First-principles data

Formula  Symmetry  Case  Theory  Remark  γ_surf [J/m2]
rhombohedral LiCa2ZnAsTe2  R3m, no. 160  (01-18) facet  DFT (r2SCAN)  -  0.43
trigonal Pt3CuSn4 intermetallic  P-3m1, no. 164  (10-12) facet  DFT (r2SCAN)  -  1.13
tetragonal SrCu2O2 (strontium copper oxide)  I4_1/amd, no. 141  (100) facet, alternate slab termination  DFT (r2SCAN)  may be polar  0.96
hexagonal InTi4N3 (indium titanium nitride)  P6_3/mmc, no. 194  (20-21) facet  DFT (r2SCAN)  -  1.97
orthorhombic La6Ni2Bi intermetallic  Immm, no. 71  (010) facet, spin polarisation off  DFT (r2SCAN)  -  0.75
PbCdI4  I41/a  (103) surface  r2SCAN+rVV10  -  0.19
trigonal KLa2SbTe2  P-3m1, no. 164  (01-12) facet  r2SCAN+rVV10  -  0.48
trigonal PdPt3Sn4 intermetallic  P-3m1, no. 164  (10-11) facet  DFT (r2SCAN)  -  1.13
TlBa4InTa2O12  R-3  (0001) surface  DFT (r2SCAN)  -  1.28
LiBi2Te4  R-3m  (0001) surface  r2SCAN+rVV10  -  0.19
cubic SrPd3Ti4O12 (strontium palladium titanium oxide)  Im-3, no. 204  (110) facet  DFT (r2SCAN)  -  1.08
tetragonal Mg5Ag9 intermetallic  P4/mmm, no. 123  (112) facet  DFT (r2SCAN)  -  1.00
orthorhombic Zr5In7Al5Sn3 intermetallic  F222, no. 22  (111) facet  DFT (LDA)  -  1.31
tetragonal NbNi2Si2 (niobium nickel silicide)  I4/mmm, no. 139  (116) facet, spin polarisation off  DFT (r2SCAN)  -  2.04
tetragonal PrCuAl3 intermetallic  I4mm, no. 107  (103) facet  DFT (r2SCAN)  -  1.48
rhombohedral Ba2Pt3Ag6Cd8 intermetallic  R-3m, no. 166  (12-32) facet  DFT (r2SCAN)  -  0.80
monoclinic Cs2ThCl4F2  C2/m, no. 12  (001) facet  r2SCAN+rVV10  -  0.21
tetragonal zinc aluminum telluride  I-4, no. 82  (110) facet  r2SCAN+rVV10  may be polar  0.62
orthorhombic K3HgInS4 (potassium mercury indium sulfide)  P2_12_12_1, no. 19  (001) facet  DFT (r2SCAN)  -  0.24
Tc3Co  P63/mmc  (30-31) surface  DFT (r2SCAN)  -  2.98
tetragonal Sr4NiFeGe2O12  P4/mmm, no. 123  (102) facet  DFT (r2SCAN)  -  0.98
PdSiTe2  I-42d  (211) surface  DFT (r2SCAN)  -  0.10
trigonal ZrSn2O6 (zirconium tin oxide)  P-31m, no. 162  (11-20) facet  DFT (r2SCAN)  -  1.36
Be2BPN4  Pc  (230) surface  DFT (r2SCAN)  -  1.68